β-Ga2O3, N_i, zero net charge, N↑ − N↓ = 1 by r2SCAN -> shortest N–O interatomic distance 1.34 Å, radial force constant of the shortest N–O pair 39.7 eV/Å², shortest N–Ga interatomic distance 1.89 Å, radial force constant of the shortest N–Ga pair 14.6 eV/Å², 2nd shortest N-Ga interatomic distance around N 1.94 Å, k_stretch(N–Ga) for the 2nd closest Ga atom to N 11.4 eV/Å²